| Crystal | Symmetry | Method | Result |
|---|---|---|---|
| V2WMn | P4/mmm | r2SCAN meta-GGA | minimum vanadium–manganese bond distance d_min 2.61 Å; minimum vanadium–tungsten bond distance d_min 2.64 Å |
| AgAu6Zn4 | I-42m | r2SCAN meta-GGA | minimum gold–zinc bond distance d_min 2.55 Å; minimum silver–gold bond distance d_min 2.67 Å |
| Rb2ZnSi2O6 | C2221 | r2SCAN meta-GGA | minimum silicon–oxygen bond distance d_min 1.61 Å; minimum zinc–oxygen bond distance d_min 1.93 Å; minimum rubidium–oxygen bond distance d_min 2.92 Å |
| TlICl4 | Fddd | r2SCAN+rVV10 | minimum iodine–chlorine bond distance d_min 2.53 Å; minimum thallium–chlorine bond distance d_min 3.26 Å |
| La6As5Se | C2/m | r2SCAN+rVV10 | minimum lanthanum–arsenic bond distance d_min 3.04 Å; minimum lanthanum–selenium bond distance d_min 3.12 Å |
| CoAl2 | Fd-3m | r2SCAN meta-GGA | minimum cobalt–aluminum bond distance d_min 2.40 Å |
| CaMg3GeN4 | Cm | r2SCAN meta-GGA | minimum germanium–nitrogen bond distance d_min 1.84 Å; minimum magnesium–nitrogen bond distance d_min 2.02 Å; minimum calcium–nitrogen bond distance d_min 2.47 Å |
| Sc2Rh3Au3 | Pmmm | r2SCAN meta-GGA | minimum scandium–rhodium bond distance d_min 2.73 Å; minimum rhodium–gold bond distance d_min 2.78 Å; NN Au–Au separation 2.83 Å |
| NpNF | Pmmn | r2SCAN meta-GGA | minimum neptunium–nitrogen bond distance d_min 2.24 Å; minimum neptunium–fluorine bond distance d_min 2.49 Å |
| Au4GaSb | P-1 | r2SCAN meta-GGA | minimum gold–gallium bond distance d_min 2.55 Å; minimum gold–antimony bond distance d_min 2.87 Å |
| La12Ru2Pt5 | C2/m | r2SCAN meta-GGA | minimum lanthanum–ruthenium bond distance d_min 2.73 Å; minimum lanthanum–platinum bond distance d_min 2.86 Å |
| Ti2Co4GaGe | R-3m | r2SCAN meta-GGA | minimum cobalt–germanium bond distance d_min 2.49 Å; minimum titanium–cobalt bond distance d_min 2.50 Å; minimum cobalt–gallium bond distance d_min 2.52 Å |
| Co3Al4 | R-3m | r2SCAN meta-GGA | minimum cobalt–aluminum bond distance d_min 2.39 Å |
| NaCr2RhO8 | C2/m | r2SCAN meta-GGA | minimum chromium–oxygen bond distance d_min 1.59 Å; minimum rhodium–oxygen bond distance d_min 1.96 Å; minimum sodium–oxygen bond distance d_min 2.40 Å |
| Y3Rh2 | P4/mbm | r2SCAN meta-GGA | minimum yttrium–rhodium bond distance d_min 2.92 Å |
| SrRh2IrGa4 | R-3m | r2SCAN meta-GGA | minimum iridium–gallium bond distance d_min 2.56 Å; minimum rhodium–gallium bond distance d_min 2.56 Å; minimum strontium–gallium bond distance d_min 3.21 Å |